DFT results

Within r2SCAN+rVV10, the zinc blende ScN(1 1 0) surface (F$\bar{4}$3m, No. 216) (d$_{slab}$ = 6.8 Å) is found to have an electron affinity χ of 2.0 eV.
Within HSE06@PBE, YInSi$_2$O$_7$ (C2, No. 5) is found to have a calculated E$_{gap}$ of 5.5 eV.
Pd$_4$Co$_2$Si$_3$ (Amm2, No. 38) was studied in DFT (PBEsol), where its E$_{form}$ equals -0.6 eV per atom.
Within PET-OMat-S (machine-learned potential), a Ti dopant on a Mo site (Ti$_{\mathrm{Mo}}$) (site 2 of 2) in VMoN$_2$ (P$\bar{3}$m1, No. 164) (1 of 8 replaced) is found to have a substitutional energy of -2.0 eV.
Within HSE06@PBE, a sheet of SnGe2S3Se3 (P31m) (1 layer) is found to have a calculated minimum direct band gap of 1.541 eV.
Within DFT-LDA, VMn (Pm$\bar{3}$m, No. 221) is found to have an electronic density of states near the Fermi level (within about 0.2 eV) of 0.344 states/eV per atom and an average Fermi velocity of 5.427 10⁵ m/s.
Within r2SCAN meta-GGA, tetragonal YBa$_2$Cu$_3$O$_6$ is found to have an E$_{form}$ of -2.1 eV per atom.
Within LAK, the (11-20) surface of CdZnSeTe (P3m1) (6.4 Å film) is found to have a calculated E$_{gap}$ of 2.3 eV.
A (100) film of SnP (about 12 Å thick) was studied in rev-vdW-DF2, where its electronic density of states near the Fermi level (within about 0.2 eV) equals 0.309 states/eV per atom.
Within DFT (PBEsol), Bi substituting for Ti in Ba2SnTiO6 (Fm-3m) (1 in 4) (remark: doubtful) is found to have a net spin magnetization integrated over the cell of 0.923 μ_B and a maximum site-projected spin moment of 0.195 μ_B.
Within optB88-vdW, the (100) surface of Ti3VCN (Imm2) (6.1 Å film) is found to have an electronic density of states near the Fermi level (within about 0.2 eV) of 0.822 states/eV per atom.
A Sb dopant on a Nb site (SbNb) (site 1 of 2) in Nb$_2$WMoS$_8$ (Pmm2, No. 25) (1 of 8 replaced) was studied in PBE+D3(BJ), where its electronic density of states near the Fermi level (within about 0.4 eV) equals 0.380 states/eV per atom.
Within DFT (PBE), the (100) surface of Si3GeSn2 (Imm2) (4.1 Å film, hydrogen-capped) is found to have an electron affinity χ of 3.3 eV.
Pb$_2$MoO$_5$ (C2/m, No. 12) was studied in DFT (PBE), where its m$_h$* (harmonic average over directions) equals 2.425 m0.
A neutral gallium-on-phosphorus antisite defect (Ga_P) (next to 3 Al and 1 Ga) in InGaAl2P4 (indium gallium aluminum phosphide) (R3m) (32-atom supercell, elemental reference states) was studied in revPBE (remark: doubtful: it includes the strain energy of another functional's geometry), where its E$_f$ equals 3.2 eV.
Within PET-OMat-S (machine-learned potential), the NbNiAl$_2$(1 0 0) surface (I$\bar{4}$m2, No. 119) (d$_{slab}$ = 7.5 Å) is found to have a surface formation energy of 1.7 J/m^2.